Computed values

the initially bare InP(110) surface at HF coverage of 6.1 nm⁻² (cell area 1.47 nm²) was studied in r²SCAN+rVV10 (remark: from a provisional projection), where its mean H-P ICOHP for added hydrogen bonded to 1 P equals -6.59 eV and its mean ICOBI per H–P bond, added H with 1 P neighbors equals 0.95.